HfZr7N8 (space group C2/m), Se substituting for N (site 4 of 4), 1 in 24 by MGGAC → mean density of states in a window of roughly ±0.4 eV centred on EF 0.332 states/eV per atom
La3Pt8Zn (space group No. 8), neutral antisite Pt on the La sublattice (next to 1 La, 12 Pt and 3 Zn), 36-atom supercell by PBEsol → mean density of states in a window of roughly ±0.4 eV centred on EF 0.499 states/eV per atom
tetragonal yttrium disilicide, substitutional Ag on the Si site, 1 of 20 replaced by HSE06 → mean density of states in a window of roughly ±0.4 eV centred on EF 0.337 states/eV per atom
Sc3Cu2Ga9 (space group Immm), Y substituting for Sc (next to 12 Ga), 11.1% Y by PBEsol → mean density of states in a window of roughly ±0.4 eV centred on EF 0.338 states/eV per atom